Computed values

| Formula | Symmetry | System | Theory | Remark | Result |
|---|---|---|---|---|---|
| alpha-quartz SiO2 | P3_221, no. 154 | F–Sn defect pair (F_{O}–Sn_{Si}), charge 0, spin 1/2, about C1 symmetry, nucleus: O with 2 Si at 1.62 to 1.63 Å, 2.75 Å from the atom with the most spin | r2SCAN on HSE06 geometries | in a test radical the isotropic part was over 25% off the all-electron value | isotropic hyperfine interaction with the oxygen-17 nucleus -79.4 MHz; anisotropic ¹⁷O hyperfine coupling constant b (A∥ = a + 2b) -10.2 MHz |
| baddeleyite-type HfO2 | - | In–vacancy defect pair (In_{Hf}–V_{O}), charge +2, spin 1/2, on the O site with 3 Hf at a mean 2.08 Å, about C1 symmetry, nucleus: O with 3 Hf at 2.04 to 2.20 Å, 2.5 Å from the atom with the most spin | HSE06 hybrid DFT | - | isotropic hyperfine interaction with the oxygen-17 nucleus -24.7 MHz; anisotropic ¹⁷O hyperfine coupling constant b (A∥ = a + 2b) -22.4 MHz; e²qQ/h for ¹⁷O -2.53 MHz; asymmetry parameter η 0.68; spin density integrated over the atom's Voronoi cell 0.132 electrons; integrated s spin density inside the atomic PAW sphere 0.004 electrons |
| α-Al2O3 | - | W interstitial defect, charge +1, spin 1/2, about Ci symmetry, nucleus: O with 4 Al at 1.87 to 2.14 Å and 1 W at 2.15 Å, 2.15 Å from the atom with the most spin, mean of 2 alike | PBEsol on HSE06 geometries | - | isotropic hyperfine interaction with the oxygen-17 nucleus 1.02 MHz; anisotropic ¹⁷O hyperfine coupling constant b (A∥ = a + 2b) -3.12 MHz; e²qQ/h for ¹⁷O 1.74 MHz; spin density integrated over the atom's Voronoi cell 0.026 electrons |
| InGaZnO4 | P2/m, no. 10 | P atom occupying an O lattice site, Ga and Zn ordered in rows, charge +2, spin 1/2, on the O site with 2 Ga and 2 Zn at a mean 2.03 Å, about C1 symmetry, nucleus: O with 1 Ga at 1.96 Å and 3 In at 2.18 to 2.33 Å, 2.77 Å from the atom with the most spin | PBEsol on HSE06 geometries | this charge is never the stable one | isotropic hyperfine interaction with the oxygen-17 nucleus -6.50 MHz; anisotropic ¹⁷O hyperfine coupling constant b (A∥ = a + 2b) -6.69 MHz; e²qQ/h for ¹⁷O -1.58 MHz; spin density integrated over the atom's Voronoi cell 0.042 electrons |